Simulation summary

crystal	space group	case	theory	remark	formation enthalpy [eV]
hexagonal Al₃Zn₄	P6₃/m	neutral Zn on the Al site, 28-atom cell, Al-rich	optB86b-vdW	doubtful: it includes the strain energy of another functional's geometry	-0.2
tetragonal CoRuSr₂Si₂	P4̄m2	neutral missing Sr atom, 24-atom cell, from the pure elements	r²SCAN	-	2.4
trigonal ordered HfTaS₀.₅Se₃.₅	P3m1	neutral missing Hf atom (site 1 of 2), 36-atom cell, from the pure elements	rev-vdW-DF2	doubtful: it includes the strain energy of another functional's geometry	6.5
trigonal Zn₅MgS₅Se	P3m1	neutral missing S atom (site 3 of 5), 36-atom cell, from the pure elements	HSE06	doubtful: it includes the strain energy of another functional's geometry	4.1